[DFT-r2SCAN] Ta5Ru6Cu (space group Immm), neutral Ta vacancy (site 1 of 3), 24-atom cell: mean outward NN displacement Δr around the defect = 0.003 Å, maximum displacement of a host atom from its unrelaxed position = 0.093 Å
[DFT-HSE06] MnIr3(111) surface (space group Pm-3m), 8.7 Å slab: electronic DOS in a window of about ±0.2 eV centered on the Fermi energy = 0.694 states/eV per atom, spin polarization P close to the Fermi level = 11.88 %, max. atomic spin moment ms = 4.379 μ_B
[r²SCAN+SOC] Ti5Pt3 (space group Cmmm), neutral titanium vacancy (V_Ti) (site 1 of 3), 32-atom host supercell, Pt-rich regime (remark: doubtful: it includes the strain energy of another functional's geometry): E_f = 1.1 eV
[DFT-HSE06] Ga2Al2N3P (space group Cmm2): calculated widest band gap in the vicinity of the Fermi level = 0.824 eV, calculated gap between the highest occupied and lowest unoccupied levels = 0.824 eV
[DFT-PBEsol] Y2Sc3In3N8 (space group Cmm2), nitrogen-site carbon (C_N) (next to 1 In, 3 Sc and 2 Y), 1 of 16 replaced: cell spin magnetic moment = 1 μ_B, max. atomic spin moment ms = 0.420 μ_B
[vdW-DF2] Sr2PtH6 (space group Cmce), (110) surface, 5.1 Å film: IP = 4.8 eV
[PBEsol+SOC] monoclinic Ba2CoSi2O7: max. atomic spin moment ms = 2.535 μ_B, maximum magnitude of the site-projected orbital moment = 0.166 μ_B
[DFT-PBEsol] wurtzite GaP (space group P6_3mc), gallium-site tellurium (Te_Ga), 1 of 18 replaced (remark: doubtful): cell spin magnetic moment = 0.241 μ_B, max. atomic spin moment ms = 0.033 μ_B
[DFT-r2SCAN] Y3Zn2Al7 (space group R-3m), neutral Al-on-Zn antisite, 48-atom cell, from the pure elements: E_f = 0.5 eV
[PET-OMat-S (machine-learned potential)] Ti2WCo3AlGe2 (space group Pm): V/N = 14 Å³ per atom
[DFT-HSE06] delafossite CuInO2 (space group R-3m): calculated widest band gap in the vicinity of the Fermi level = 1.684 eV, calculated gap between the highest occupied and lowest unoccupied levels = 1.684 eV
[DFT-r2SCAN] CrCo2Ga (space group P4/mmm), neutral Cr vacancy, 32-atom cell: electronic DOS in a window of about ±0.4 eV centered on the Fermi energy = 0.861 states/eV per atom
[optB88-vdW] Ca2Cu2AsSb (space group P-6m2), neutral hydrogen interstitial defect (H_i), 24-atom supercell, referenced to the pure elements (remark: doubtful: it includes the strain energy of another functional's geometry): E_f = 0.3 eV
[BEEF-vdW] YPd5Al2(100) surface (space group I4/mmm), 8.2 Å slab (remark: doubtful: it includes the strain energy of another functional's geometry): γ_surf = 1.5 J/m2
[r²SCAN+rVV10] TaNb2MoCo12 (space group I4mm), neutral antisite molybdenum on the niobium sublattice (Mo_Nb) (site 1 of 2), cell size N_atoms = 32: electronic DOS in a window of about ±0.4 eV centered on the Fermi energy = 0.790 states/eV per atom
[MS2] Sr2SiCN4 (space group C2/m), silicon-site gallium (Ga_Si), 1 of 4 replaced: calculated widest band gap in the vicinity of the Fermi level = 1.022 eV, calculated gap between the highest occupied and lowest unoccupied levels = 0.523 eV